{"compound": "La2PdCu", "space_group": "Amm2", "system": "(011) surface, ending in La over Pd and, on the other side, ending in La over Cu", "method": "r2SCAN", "mean surface energy [J/m²]": 1.05, "mean tensile surface stress averaged over directions [N/m]": 1.4}